Simulation summary

| Formula | Case | Functional | Remark | C_Q (e²qQ/h) of ¹⁷O [MHz] | Asymmetry parameter η of the electric field gradient tensor |
|---|---|---|---|---|---|
| low-density amorphous structure of InGaZnO4 at 4.75 grams per cubic centimetre | O atom (bonded to 1 In and 2 Zn at 1.91 to 2.08 Å), defect-free, melt-quenched sample 8 | r2SCAN meta-GGA | such values missed their lab check; a learned potential made the glass | 6.05 | 0.41 |